a vacancy of Ti in amorphous Ti42C17N41 (mean over sites) was studied in RPBE on r2SCAN geometries (remark: not checked against measurements; a learned potential made the glass; sites were chosen for an easy hop of the host's atom), where its activation barrier for an adjacent Ti atom to fill the vacancy equals 1.33 eV. titanium vacancy in amorphous TiSi (mean value over the sites sampled) was studied in PBEsol on r2SCAN geometries (remark: not checked against measurements; a learned potential made the glass; sites were chosen for an easy hop of the host's atom), where its activation barrier for an adjacent Ti atom to fill the vacancy equals 0.89 eV. a vacancy of Ti in amorphous Ru50Ti50 (mean over sites) was studied in PBEsol on r2SCAN geometries (remark: not checked against measurements; a learned potential made the glass; only 1 site gave a value; sites were chosen for an easy hop of the host's atom), where its activation barrier for an adjacent Ti atom to fill the vacancy equals 0.94 eV.